Sc₂Pt₄InGe [Amm2]; r2SCAN meta-GGA; mean ε2 over 800–2500 nm (interband only, no Drude term): 29
MoNi4Pd3 [I4/mmm]; r2SCAN meta-GGA; mean ε2 over 800–2500 nm (interband only, no Drude term): 82
Ti₂Rh₃Pt₃ [Pmmm]; r2SCAN meta-GGA; mean ε2 over 800–2500 nm (interband only, no Drude term): 29
tetragonal Rh₂CoSb; r2SCAN meta-GGA; mean ε2 over 800–2500 nm (interband only, no Drude term): 16
CaAu₁₀In [Pmmm]; r2SCAN meta-GGA; mean ε2 over 800–2500 nm (interband only, no Drude term): 43
TiPtCu2 [P21/m]; r2SCAN meta-GGA; mean ε2 over 800–2500 nm (interband only, no Drude term): 30
Mg5AuZn2 [I4/mcm]; r2SCAN meta-GGA; mean ε2 over 800–2500 nm (interband only, no Drude term): 88
Y₈Te₄SeS₃ [R3̄m]; r²SCAN+rVV10; mean ε2 over 800–2500 nm (interband only, no Drude term): 25
Ti₄MnRh [P4/mmm]; r2SCAN meta-GGA; mean ε2 over 800–2500 nm (interband only, no Drude term): 44
V4W2Al3 [P-1]; r2SCAN meta-GGA; mean ε2 over 800–2500 nm (interband only, no Drude term): 44
CaLa₄Te₅ [I4/m]; r²SCAN+rVV10; mean ε2 over 800–2500 nm (interband only, no Drude term): 5.1
Ti₃Co₂Ir [P4/mmm]; r2SCAN meta-GGA; mean ε2 over 800–2500 nm (interband only, no Drude term): 27